First-principles data

crystal, space group, theory, result
Sc3Ir4Sn, "R-3m, #166", r2SCAN meta-GGA, shortest Sc–Ir distance 2.76 Å; shortest Ir–Sn distance 2.80 Å
Bi2ZnO4, C2/m, r2SCAN meta-GGA, shortest Zn–O distance 1.99 Å; shortest Bi–O distance 2.14 Å
BiCuOSe, "P4/nmm, #129", r2SCAN meta-GGA, shortest Bi–O distance 2.33 Å; shortest Cu–Se distance 2.50 Å
CaIr2O6, "P-31m, #162", r2SCAN meta-GGA, shortest Ir–O distance 1.96 Å; shortest Ca–O distance 2.37 Å
Y2CoIr3, "R-3m, #166", r2SCAN meta-GGA, shortest Co–Ir distance 2.57 Å; shortest Y–Ir distance 2.98 Å
vlasovite (Na2ZrSi4O11), "C2/c, #15", r2SCAN meta-GGA, shortest Si–O distance 1.60 Å; shortest Zr–O distance 2.06 Å; shortest Na–O distance 2.34 Å
Tl3TaS4, "I-43m, #217", r²SCAN+rVV10, shortest Ta–S distance 2.28 Å; shortest Tl–S distance 3.12 Å
BaCe2MnS5, "I4/mcm, #140", r2SCAN meta-GGA, shortest Mn–S distance 2.33 Å; shortest Ce–S distance 2.79 Å; shortest Ba–S distance 3.41 Å
CoSnS, "Pmn21, #31", r2SCAN meta-GGA, shortest Co–S distance 2.20 Å; shortest Co–Sn distance 2.52 Å
BaSnSi2O6, Cmcm, r2SCAN meta-GGA, shortest Si–O distance 1.61 Å; shortest Sn–O distance 2.22 Å; shortest Ba–O distance 2.81 Å
SrBiMnFeO6, "R3, #146", r²SCAN+U, shortest Mn–O distance 1.89 Å; shortest Fe–O distance 1.99 Å; shortest Bi–O distance 2.34 Å; shortest Sr–O distance 2.52 Å
NaAlF4, "Cmcm, #63", r2SCAN meta-GGA, shortest Al–F distance 1.78 Å; shortest Na–F distance 2.31 Å
La2P3N7, C2/c, r2SCAN meta-GGA, shortest P–N distance 1.58 Å; shortest La–N distance 2.46 Å
NdCrOSe2, "C2/m, #12", r2SCAN meta-GGA, shortest Cr–O distance 1.99 Å; shortest Nd–O distance 2.36 Å; shortest Cr–Se distance 2.54 Å
SrCa2WN4, "Pbca, #61", r2SCAN meta-GGA, shortest W–N distance 1.86 Å; shortest Ca–N distance 2.36 Å; shortest Sr–N distance 2.57 Å
La2TiVO6, P21/c, r²SCAN+U, shortest Ti–O distance 1.97 Å; shortest V–O distance 2.09 Å; shortest La–O distance 2.41 Å